Calculated properties

| Compound | Symmetry | Case | Method | Remark | Result |
|---|---|---|---|---|---|
| Ge(100)-(2×1):H, one H per surface dimer atom | - | reaction Ge-H* + Ti(OiPr)4 → Ge-OiPr* + TiH(OiPr)3 (ligand's swap with surface hydrogen), in-plane supercell area 1.28 nm² | RPBE//r²SCAN+rVV10 | not checked against measurements | overall barrier height, largest energy difference between any state and a later, higher one, counting desorption 2.40 eV |
| diamond cubic Si | Fd3̄m, #227 | interstitial silicon, total magnetic moment 1 μB for q = +1 and 0 μB for q = 0, metastable configuration at q = 0 | r²SCAN | one charge is never the lowest (negative U); one vibration describes it poorly; from an extrapolated curve; such barriers missed their lab check, and real ones can be far lower | electron capture barrier E_b (classical, CCD, initial charge state q = +1) 0.07 eV; height of the crossing point above the initial-state minimum in the configuration coordinate diagram, hole capture at q = 0 0.00 eV |
| monoclinic HfO₂ | P2₁/c, #14 | carbon–yttrium defect pair (C_O–Y_Hf), charge +3, on the O site with 3 Hf at 2.04 to 2.14 Å, atom: C with 2 O at 1.29 to 1.30 Å, 1 Hf at 2.27 Å and 1 Y at 2.70 Å, part of the defect | PBEsol ΔSCF on r²SCAN geometries | such values missed their lab check; less sure, as charge may have moved towards the hole | C 1s XPS chemical shift vs. interstitial C (q = +4) -3.25 eV |
| elementary step CoCl₂* → CoCl* + Cl* over Co/Si-terminated CoSi(100) with 20.5 Co adatoms per nm² | - | slab cell with a surface area of 1.17 nm² | harmonic transition-state theory on r²SCAN+rVV10//rev-vdW-DF2 | the same calculation in rev-vdW-DF2 missed its lab check on clean surfaces' barriers; the energy of spin polarization is rev-vdW-DF2's; it may split as it lands; the slab's lower magnetic state isn't used; may be off by tenths of an eV, from the treatment of spin | log10(k_f/s⁻¹) at 200 °C 12.1; log10(k_f/s⁻¹) at 300 °C 12.2; log10(k_f/s⁻¹) at 400 °C 12.3 |
| amorphous In-Ga-Zn oxide (In:Ga:Zn = 2:1:3) | - | O atom (of a hydroxyl; neighbours Ga at 2.00 Å (which has 5 O), Zn at 2.04 Å (4 O), In at 2.35 Å (6 O); H at 0.974 Å; 0.97 Å from the defect) at interstitial H (charge +1; as a hydroxyl; nearest metals Ga at 2.4 Å, In at 2.5 Å, Zn at 2.6 Å, Zn at 2.7 Å and In at 3.2 Å) | r²SCAN ΔSCF | a learned potential made the glass; includes a lasting rearrangement of the glass; without the cell's charged background, about 0.2 eV higher per unit of positive charge | ΔBE(O 1s) relative to the O mean in the defect-free film 1.52 eV |
| reaction [Rh(NH₃)₅(H₂O)]³⁺ + NH₃ ⇌ [Rh(NH₃)₆]³⁺ + H₂O in aqueous solution | - | - | DLPNO-CCSD(T)/CBS//B3LYP-D4 plus ωB97M-V/SMD solvation with no outer waters | the same calculation in ωB97M-V/SMD missed its lab check; the method's mean absolute error on like measurements is 9.5 log units | log K for binding at 25 °C 10.1 |
| amorphous InZnO_x (In/Zn = 1/5) | - | Zn atom (bonded to 4 O at 1.95 to 2.03 Å), sample 5, generated by quenching, no defect introduced | r²SCAN with semicore states | such values missed their lab check; a learned potential made the glass | ⁶⁷Zn quadrupole coupling constant (C_Q) 19.5 MHz |
| Langmuir–Hinshelwood step cyclo[CH(O)CH₂CH₂CHCHCH₂CH₂CH](a) + O(a) → cyclo[CCH(O)CH₂CH₂CHCHCH₂CH₂](a) + OH(a) over Rh(100) | - | - | rev-vdW-DF2 | not checked against measurements | reaction energy at infinite separation of the adsorbed species -0.69 eV |
| Al₃Ir | P6₃/mmc, #194 | free-standing [0001] NW (diameter 0.63 nm), modeled as a periodic Al₁₂Ir₄ cell of 16 atoms | PBEsol on rescaled r²SCAN geometries | not checked against measurements; partly reconstructed from the ideal cut | excess energy with respect to bulk at 0 K 1.087 eV atom⁻¹; surface excess energy based on nominal area at 0 K 1.81 J/m2 |
| Al(iPr-amd)(CH₃)₂* → Al(CH₃)₂* + iPr-amd* on Ni₂Al₃(101̄1) (Al-terminated) | - | iPr-amd: N,N'-diisopropylacetamidinate | RPBE//rev-vdW-DF2 | the saddle has no imaginary mode on a rigid slab; the barrier may be far too high, as the path may not begin at the reactant's lowest pose; the saddle is mainly another motion than the bond's breaking; the reactant is unbound in this method, so this means little | activation barrier relative to the adsorbed reactant 0.23 eV |
| AsNb | I4₁md, #109 | freestanding (112) thin film (t = 0.68 nm), thickness: 6 atomic layers, termination: asymmetric (Nb on top), adsorbate: O (ordered, top side only), coverage: 3.2 atoms/nm² | r²SCAN | magnetic here, unlike the bulk, perhaps spuriously; functionals differ widely on its moments | density of states at the Fermi energy per conductor atom 0.110 states/(eV atom) |
| amorphous indium gallium zinc oxide with an atomic ratio of In:Ga:Zn = 2:3:1 | - | Ga atom (bonded to 5 O; 2.83 Å from the defect) at interstitial H (charge +1; as a hydroxyl; nearest metals Ga at 2.4 Å, In at 2.5 Å, Ga at 2.5 Å, Ga at 2.8 Å and Ga at 3.0 Å) | r²SCAN | not checked against measurements; a learned potential made the glass; includes a lasting rearrangement of the glass; without the cell's charged background, about 0.2 eV higher per unit of positive charge; with the core hole its sign may differ | initial-state Ga 1s binding energy relative to the average for gallium in the defect-free film -0.21 eV; initial-state Ga 1s core-level binding energy shift relative to the same atom in the defect-free structure -0.13 eV |
| reactant complex (RC) of the protolysis Al(CH₃)₂F(g) + HF(g) → Al(CH₃)F₂(g) + CH₄(g) | - | singlet spin state | r²SCAN-D4//ωB97X-D3(BJ) | not checked against measurements | enthalpy change from the free reactants at 298 K -53.9 kJ/mol |
| amorphous In-Ga-Zn oxide (In:Ga:Zn = 1:4:1) | - | Ga atom (bonded to 4 O; 3.77 Å from the defect) at an O vacancy holding one H (charge -1; as H on metal; the missing O was bonded to 2 Ga and 1 Zn; nearest metals Zn at 1.6 Å, Ga at 1.7 Å, Ga at 1.9 Å, Ga at 3.2 Å and Ga at 3.2 Å) | r²SCAN | such values missed their lab check; a learned potential made the glass; metals trap two of the electrons, and in HSE06 such forms are almost never as stable as charge +1 | ⁷¹Ga NMR quadrupolar coupling parameter C_Q 19.1 MHz; EFG tensor asymmetry 0.41 |
| amorphous indium gallium zinc oxide with an atomic ratio of In:Ga:Zn = 10:1:1 | - | O atom (bonded to 3 In and 1 Ga; 3.15 Å from the defect) at interstitial H (charge -1; as a hydroxyl; nearest metals In at 2.6 Å, In at 2.6 Å, In at 2.8 Å, In at 2.9 Å and Zn at 2.9 Å) | LAK on r²SCAN geometries | such values missed their lab check; a learned potential made the glass; metals trap two of the electrons, and in HSE06 such forms are almost never as stable as charge +1; includes a lasting rearrangement of the glass | NQCC C_Q for ¹⁷O -2.94 MHz |
| Si(OH)F₂-OSi(OH)₃ + NH₄⁺/F⁻ (aqueous Si–O cleavage, SiO₂ cluster model) | - | 1 M pre-complexed etchant, +3 explicit H2O, associative route | ωB97M-V/C-PCM//B3LYP-D4 | this method missed its lab check; the change with temperature is unreliable | per-bond log10 TST rate (rate in s⁻¹) for 1 M preassociated etchant at T = 80 °C 1.4 |
| first transition state in the aqueous cleavage of the Si-O bond of Si(CH2CH2CF3)(OH)2-OSiH3 (a cluster model of a low-k film or a silane's monolayer) by water (helped by H3PO4) | - | 3 further explicit waters, etchant at 1 mol/L, associative path; at this point: Si-O forms | ωB97M-V/SMD//B3LYP-D4 | - | Wiberg bond index (WBI) for the Si-O bond to the departing group 0.61; intrinsic atomic orbital (IAO) charge on the Si center 1.78 e; IAO atomic charge on the departing O atom -1.00 e; Wiberg index for the partially formed Si-O bond 0.21 |
| free-standing (111) slab of polar orthorhombic (Pca21) Hf₀.₅Zr₀.₅O₂ with 6 cation layers | - | polar axis c, Hf and Zr in alternate planes, with 1 × (OH⁻ added on the positive face and H⁺ added on the negative face), doped with 2 Y for Hf and 1 O vacancy per 45 Å² cell, dopants in the middle layers | LDA on r²SCAN+rVV10 geometries | not checked against measurements; the doped film is only metastable; sensitive to the arrangement of H; its sign can depend on which middle layer the dopants took | change in vacuum-level discontinuity on dopant incorporation (surface with positive polarization charge minus surface with negative polarization charge) 0.09 eV |
| the gas-phase protolysis Rh(acac)(cod) + H2O2 → Rh(OOH)(cod) + Hacac | - | Hacac: acetylacetone (enol), acac: acetylacetonate, cod: 1,5-cyclooctadiene | ωB97X-D3(BJ) | - | Rh-O distance (new bond, first product) 1.95 Å; BO_Mayer(Rh–O) of the new bond in product 1 0.82; Hirshfeld atomic charge of rhodium in product 1 0.34 e; H-O bond length in the second product (bond formed by the reaction) 1.01 Å; H–O Mayer bond order in the second product (new bond) 0.86 |
| product-side complex on the gas-phase ligand-exchange pathway from RhH₂Cl + SiH₄ to RhH₃ + SiH₃Cl | - | singlet spin state | ωB97X-D3(BJ) | - | Rh–Cl separation for the bond that undergoes scission in the reaction 3.94 Å; Mayer bond order for the rhodium–chlorine bond that undergoes cleavage in the reaction 0.02; Si–H separation for the bond that undergoes scission in the reaction 2.60 Å; Mayer bond order for the silicon–hydrogen bond that undergoes cleavage in the reaction 0.04; r(Rh–H) for the bond made in the reaction 1.51 Å; Mayer bond order for the rhodium–hydrogen bond established in the course of the reaction 0.92 |
| rutile TiO₂ with 1 In_Ti and 1 H_i per 16-f.u. cell | - | most favorable arrangement found, P1 symmetry, no external stress | DFT-LDA | not checked against measurements; the rutile cell can't hold a distortion that may lower it | computed bandgap energy 1.95 eV |
| cubic Y2O3 | Ia-3 | Sn on Y's site, on the Y site with 6 O neighbours at a mean 2.28 Å, net spin 0 μB at charge -1 and 1 μB at charge -2 | HISS | one charge is never the lowest (negative U); the host also self-traps holes; such values missed their lab check | E_em for hole capture at q = -2 (vertical, if radiative) 4.49 eV |
| tetragonal P42/nmc phase of HfO₂ with Sr on 3.12% of the cation sublattice, 1.56% of O sites vacant for charge compensation and a further 3.12% vacant without compensation | - | fully relaxed, single Hf₃₁SrO₆₁ SQS | GGA-PBEsol | not checked against measurements; the tetragonal cell is distorted, and is tetragonal only on average | mean high-frequency relative permittivity 5.53 |
| AlAs₄In₃ | P4̄3m, #215 | gadolinium substituting for aluminum, ordered alloy, elemental reference states for all atomic chemical potentials | rev-vdW-DF2 with HSE06 band edges | the guest's 4f shell is frozen; not checked against measurements | defect formation energy at mid-gap -0.18 eV; energetically most favorable charge state, Fermi level halfway between VBM and CBM 0.00 e |